crystal  space group  case  theory  remark  result
ordered GaTe0.25Se0.75  P21/m  neutral Se_Ga defect (site 1 of 4), 32-atom supercell, referenced to the pure elements  rVV10  -  formation energy 2.14 eV
WTaS3Se  P1  Cl_Se defect (next to 2 Ta and 1 W), 1-in-4 replacement  PET-MAD-S 1.6 (machine-learned potential)  doubtful: it includes the strain energy of another functional's geometry  ΔE_sub -0.78 eV
In5Cu (100) surface  I4/mcm  7.0 Å thick film  HSE  -  DOS within ~0.2 eV of EF 0.458 states/eV per atom
AlInPSb (11-20) surface  P3m1  6.4 Å thick film  vdW-DF2  -  calculated direct band gap 1.161 eV
PtPd2Co2Fe  Cm  -  GGA-PBEsol  -  net spin moment 1.22 Bohr magnetons per atom
NiRuW2 (100) surface  I4/mmm  5.7 Å thick film  MS1  -  DOS within ~0.2 eV of EF 0.931 states/eV per atom
m-zirconium oxide  -  Ru_Zr defect, Ru doping level: 25%  r²SCAN+SOC  -  net spin magnetization integrated over the cell 1.992 Bohr magnetons; largest atomic spin magnetic moment 1.512 Bohr magnetons; max. abs. orbital moment on a single atom 0.037 Bohr magnetons
TaTi (010) surface  Cmmm  8.0 Å thick film  HSE  -  DOS within ~0.2 eV of EF 1.028 states/eV per atom